1. quartz (SiO2) in P3221, Zr replacing Si neighboring an O interstitial, charge state -2, C1 symmetry: DFT (r2SCAN) (remark: further local modes may be missing) O–Si bond length at the defect 1.700 Å, total spin magnetic moment 0 μ_B